* hexagonal NbN (niobium(III) nitride) [P-6m2], F diffusing interstitially, at the highest-energy transition state for diffusion along [001], F coordinated by 3 N and 6 Nb: r²SCAN d_min(F-N) 2.04 Å, d_min(F-Nb) 2.28 Å, distance from F to the nearest ideal N lattice site 1.72 Å, F jump distance 2.90 Å